Calculated properties

Crystal, Space group, System, Functional, Remark, Result
Ti3Nb3Co7, R3m, "v_Co^{0} (site 3 of 3), supercell size: 52 atoms", PBEsol, doubtful: two programs disagree under PBEsol, total spin magnetic moment of the cell 5.933 Bohr magnetons
Fe3Al2Si3, P-1, "Co_Al (15-fold site), 1-in-8 replacement", WC, "doubtful: the moment doesn't fit the electron count, so bands are partly filled on this k-mesh", total spin magnetic moment of the cell 2.488 Bohr magnetons; largest on-site spin moment 1.488 Bohr magnetons
Heusler ErPd2In, -, "v_Pd^{0}, supercell size: 32 atoms", PBEsol, doubtful, total spin magnetic moment of the cell 21.02 Bohr magnetons
K2SrCr2O8, R-3m, "v_Sr^{0}, supercell size: 52 atoms", r²SCAN+rVV10, -, total spin magnetic moment of the cell 2 Bohr magnetons; largest on-site spin moment 0.147 Bohr magnetons
double perovskite Sr2AlTaO6, Fm-3m, "Gd substituting for Ta, 1 in 4", N12, -, total spin magnetic moment of the cell 5 Bohr magnetons; largest on-site spin moment 6.537 Bohr magnetons
GeSb4Se7, P-3m1, "Cl_Se (site 3 of 4), 1-in-28 replacement", rVV10, doubtful, total spin magnetic moment of the cell 0.225 Bohr magnetons; largest on-site spin moment 0.013 Bohr magnetons
Sr3TiO5, I4/mcm, "Na_Sr (10-fold site), 1-in-12 replacement", r2SCAN, -, total spin magnetic moment of the cell 1 Bohr magnetons; largest on-site spin moment 0.248 Bohr magnetons
alpha-quartz GeO2, P3121, "Pd substituting for Ge, 1 in 9", WC, -, total spin magnetic moment of the cell 2 Bohr magnetons; largest on-site spin moment 0.813 Bohr magnetons
Mo2SSe2Te, P3m1, "Cl substituting for Se (site 1 of 2), 25% Cl", MS2, -, total spin magnetic moment of the cell 1 Bohr magnetons; largest on-site spin moment 0.810 Bohr magnetons
BaFeS2O8, P-3, "v_O^{0} (4-fold site), supercell size: 36 atoms", r2SCAN, -, total spin magnetic moment of the cell 12 Bohr magnetons; largest on-site spin moment 3.548 Bohr magnetons
chalcopyrite silver aluminum diselenide, I-42d, "Co_Al, 1-in-8 replacement", PBEsol+SOC, "doubtful: the moment doesn't fit the electron count, so bands are partly filled on this k-mesh", total spin magnetic moment of the cell 3.882 Bohr magnetons; largest on-site spin moment 2.257 Bohr magnetons; maximum absolute local orbital moment 0.151 Bohr magnetons
CuZnF5, C2/c, "Cl_F (site 1 of 3), 1-in-20 replacement", LDA, not the ground state, total spin magnetic moment of the cell 0.000 Bohr magnetons; largest on-site spin moment 0.000 Bohr magnetons
SnPtO4, P2/m, "v_Sn^{0}, supercell size: 24 atoms", DD-RSH-CAM, doubtful, total spin magnetic moment of the cell 4 Bohr magnetons
Mn2Cr3GaS8, R-3m, "Cu_Mn, 1-in-4 replacement", PBEsol, "doubtful: the moment doesn't fit the electron count, so bands are partly filled on this k-mesh", total spin magnetic moment of the cell 3.832 Bohr magnetons; largest on-site spin moment 3.741 Bohr magnetons
ordered Sc0.25In0.375Ga0.375N, Cm, "v_In^{0} (site 2 of 3), supercell size: 32 atoms", r²SCAN+D3(BJ), -, total spin magnetic moment of the cell 3 Bohr magnetons; largest on-site spin moment 0.710 Bohr magnetons
2H-barium nickel trioxide, -, "Rh_Ni, 1-in-6 replacement", PBEsol+SOC, "doubtful: the moment doesn't fit the electron count, so bands are partly filled on this k-mesh", total spin magnetic moment of the cell 0.551 Bohr magnetons; largest on-site spin moment 0.368 Bohr magnetons; maximum absolute local orbital moment 0.100 Bohr magnetons
IrCo7, Fm-3m, "neutral Ir-on-Co antisite (next to 12 Co), 32-atom cell", HSE06, doubtful, total spin magnetic moment of the cell 59.97 Bohr magnetons
Ra2ScSbO6, Fm-3m, "Mg_Sc, 1-in-4 replacement", PBEsol, doubtful, total spin magnetic moment of the cell 0.293 Bohr magnetons; largest on-site spin moment 0.023 Bohr magnetons
orthorhombic zinc germanium dinitride, -, "Si_N (site 1 of 2), 1-in-16 replacement", PBEsol, -, total spin magnetic moment of the cell 1 Bohr magnetons; largest on-site spin moment 0.228 Bohr magnetons
Mn2Cr3FeO8, R-3m, "v_O^{0} (next to 3 Cr and 1 Mn), supercell size: 28 atoms", TASK, -, total spin magnetic moment of the cell 8 Bohr magnetons; largest on-site spin moment 4.580 Bohr magnetons
scrutinyite-type tin(IV) oxide, -, "Mo_Sn, 1-in-8 replacement", PBEsol, -, total spin magnetic moment of the cell 1.926 Bohr magnetons; largest on-site spin moment 1.053 Bohr magnetons
RbKCaH4, I4mm, "v_Ca^{0}, supercell size: 35 atoms", r2SCAN, -, total spin magnetic moment of the cell 2 Bohr magnetons; largest on-site spin moment 0.310 Bohr magnetons
Mg2HgS3, Fdd2, "Sb_Hg, 1-in-4 replacement", PBEsol, -, total spin magnetic moment of the cell 1 Bohr magnetons; largest on-site spin moment 0.280 Bohr magnetons
BaCoS2O8, C2/m, "He_i^{0}, supercell size: 36 atoms", vdW-DF2, -, total spin magnetic moment of the cell 9 Bohr magnetons; largest on-site spin moment 2.639 Bohr magnetons